Simulation summary

Formula; Case; Theory; Remark; Result
amorphous SiO2 with 4.1×10¹⁴ OH/cm²; "reaction MoOF4 → MoOF3* + F* at a full inhibitor layer of (dimethylamino)trimethylsilane (bound by SiMe3(NMe2) + H* → SiC3H9* + C2H7N; 2.8 per nm²), less one molecule per cell,, 1.45 nm² supercell"; r2SCAN+rVV10; "an unconfirmed saddle; one patch of a glass that a learned potential made; the slab has a lower form"; "transition-state Bader charge of the reacting Si atom 3.36 e; transition-state Bader charge of the reacting O atom -1.58 e; transition-state Bader charge of the reacting Mo atom 3.00 e; transition-state Bader charge of the reacting F atom -0.76 e"
amorphous Si3N4 with 4.3 NH2 and 4.3 NH per nm²; "reaction [C2H3O2]* + WCl5 → Cl* + [C2H3O2]WCl4 at a full inhibitor layer of acetic acid (bound by AcOH + NH2* → C2H3O2* + NH3; 4.3 per nm²), less one molecule per cell,, 1.16 nm² cell"; r2SCAN+rVV10; "one patch of a glass that a learned potential made; the slab has a lower form"; "transition-state Bader charge of the reacting Si atom 3.00 e; transition-state Bader charge of the reacting O atom -1.20 e; transition-state Bader charge of the reacting W atom 2.40 e; transition-state Bader charge of the reacting Cl atom -0.53 e"